Computed values

Y2PtCu3 [Pmm2] by r2SCAN → mean Bader charge (Y) 1.76 e, mean Bader charge (Pt) -1.56 e, mean Bader charge (Cu) -0.65 e
FrLiCm2O4 [Cmcm] by r2SCAN → mean Bader charge (Fr) 0.79 e, mean Bader charge (Li) 0.88 e, mean Bader charge (Cm) 2.01 e, mean Bader charge (O) -1.42 e
Ti5NbPt6 intermetallic [Cmmm] by r2SCAN → mean Bader charge (Ti) 1.40 e, mean Bader charge (Nb) 1.02 e, mean Bader charge (Pt) -1.34 e
Zr4MnNiP2 [Pm] by r2SCAN → mean Bader charge (Zr) 1.40 e, mean Bader charge (Mn) -0.90 e, mean Bader charge (Ni) -1.30 e, mean Bader charge (P) -1.71 e
Ca5Bi3F (calcium bismuth fluoride) [I4/mcm] by r²SCAN+rVV10 → mean Bader charge (Ca) 1.40 e, mean Bader charge (Bi) -2.04 e, mean Bader charge (F) -0.91 e
aragonite-type BaCO3 by r2SCAN → mean Bader charge (Ba) 1.68 e, mean Bader charge (C) 2.33 e, mean Bader charge (O) -1.34 e
Na3La2US6 (sodium lanthanum uranium sulfide) [C2/m] by r2SCAN → mean Bader charge (Na) 0.87 e, mean Bader charge (La) 1.90 e, mean Bader charge (U) 1.95 e, mean Bader charge (S) -1.39 e
CuInTiTe3 [P21/m] by r²SCAN+rVV10 → mean Bader charge (Cu) 0.14 e, mean Bader charge (In) 0.60 e, mean Bader charge (Ti) 1.48 e, mean Bader charge (Te) -0.74 e
CaZrIr2 intermetallic [P4/mmm] by r2SCAN → mean Bader charge (Ca) 1.32 e, mean Bader charge (Zr) 1.79 e, mean Bader charge (Ir) -1.55 e
Tl2LaNpSe4 (thallium lanthanum neptunium selenide) [P2/m] by r²SCAN+rVV10 → mean Bader charge (Tl) 0.56 e, mean Bader charge (La) 1.82 e, mean Bader charge (Np) 1.78 e, mean Bader charge (Se) -1.18 e
C6H16F4N2Si [P21] by r²SCAN+rVV10 → mean Bader charge (N) -1.21 e, mean Bader charge (H) 0.06 e, mean Bader charge (Si) 3.33 e, mean Bader charge (C) 0.28 e, mean Bader charge (F) -0.88 e
Ti2Ga2Al intermetallic [Cmc2_1] by r2SCAN → mean Bader charge (Ti) 1.09 e, mean Bader charge (Ga) -1.31 e, mean Bader charge (Al) 0.43 e
V3PtN (vanadium platinum nitride) [Pmmm] by r2SCAN → mean Bader charge (V) 1.11 e, mean Bader charge (Pt) -1.56 e, mean Bader charge (N) -1.76 e
MgPd5Cu4 [P4/mmm] by r2SCAN → mean Bader charge (Mg) 1.59 e, mean Bader charge (Pd) -0.51 e, mean Bader charge (Cu) 0.23 e
Sr8TlIn2 [C2/m] by r2SCAN → mean Bader charge (Sr) 1.11 e, mean Bader charge (Tl) -3.00 e, mean Bader charge (In) -2.93 e
Ca2Ir2In3Al intermetallic [Cm] by r2SCAN → mean Bader charge (Ca) 1.38 e, mean Bader charge (Ir) -2.18 e, mean Bader charge (In) 0.06 e, mean Bader charge (Al) 1.42 e
K3PaSe8 (potassium protactinium selenide) [I-42m] by r²SCAN+rVV10 → mean Bader charge (K) 0.84 e, mean Bader charge (Pa) 2.12 e, mean Bader charge (Se) -0.58 e
B4Fr2GeO9 [C2] by r2SCAN → mean Bader charge (Fr) 0.92 e, mean Bader charge (Ge) 2.53 e, mean Bader charge (B) 2.42 e, mean Bader charge (O) -1.56 e
TiRh4Zn2Sn intermetallic [P4/mmm] by r2SCAN → mean Bader charge (Ti) 1.55 e, mean Bader charge (Rh) -0.78 e, mean Bader charge (Zn) 0.40 e, mean Bader charge (Sn) 0.76 e
AsCsF6 [R-3] by r2SCAN → mean Bader charge (Cs) 0.97 e, mean Bader charge (As) 3.27 e, mean Bader charge (F) -0.71 e
6H-Ba3HoO9Ru2 by r2SCAN → mean Bader charge (Ba) 1.61 e, mean Bader charge (Ho) 2.15 e, mean Bader charge (Ru) 1.94 e, mean Bader charge (O) -1.21 e
FeLa3O6S3W [P6_3/m] by r2SCAN → mean Bader charge (La) 2.15 e, mean Bader charge (Fe) 1.27 e, mean Bader charge (W) 3.06 e, mean Bader charge (O) -1.24 e, mean Bader charge (S) -1.10 e
C10H18O4Pb [P-1] by r²SCAN+rVV10 → mean Bader charge (Pb) 1.51 e, mean Bader charge (H) 0.01 e, mean Bader charge (C) 0.34 e, mean Bader charge (O) -1.27 e
YCmS3 [Cmcm] by r2SCAN → mean Bader charge (Y) 2.03 e, mean Bader charge (Cm) 1.89 e, mean Bader charge (S) -1.31 e
K4AgCu3F12 (potassium silver copper fluoride) [I4/mmm] by r²SCAN+U → mean Bader charge (K) 0.90 e, mean Bader charge (Ag) 1.18 e, mean Bader charge (Cu) 1.46 e, mean Bader charge (F) -0.76 e
SrPd3AgAu intermetallic [P-6m2] by r2SCAN → mean Bader charge (Sr) 1.47 e, mean Bader charge (Pd) -0.30 e, mean Bader charge (Ag) -0.08 e, mean Bader charge (Au) -0.49 e
NbSe2 (niobium selenide) [R-3m] by r²SCAN+rVV10 → mean Bader charge (Nb) 1.59 e, mean Bader charge (Se) -0.79 e
BaZnGaF7 (barium zinc gallium fluoride) [P2_1/c] by r2SCAN → mean Bader charge (Ba) 1.77 e, mean Bader charge (Zn) 1.53 e, mean Bader charge (Ga) 2.19 e, mean Bader charge (F) -0.78 e
CsNbO9S2 [Pnma] by r2SCAN → mean Bader charge (Cs) 0.94 e, mean Bader charge (Nb) 2.85 e, mean Bader charge (S) 4.09 e, mean Bader charge (O) -1.33 e
Rb3U3NpS8 (rubidium uranium neptunium sulfide) [R-3m] by r²SCAN+rVV10 → mean Bader charge (Rb) 0.81 e, mean Bader charge (U) 1.99 e, mean Bader charge (Np) 1.88 e, mean Bader charge (S) -1.28 e
Y5TiAs6 [C2/m] by r2SCAN → mean Bader charge (Y) 1.79 e, mean Bader charge (Ti) 1.58 e, mean Bader charge (As) -1.76 e
GeS2SeY4 [P2/m] by r2SCAN → mean Bader charge (Y) 1.75 e, mean Bader charge (Ge) -2.14 e, mean Bader charge (Se) -1.56 e, mean Bader charge (S) -1.65 e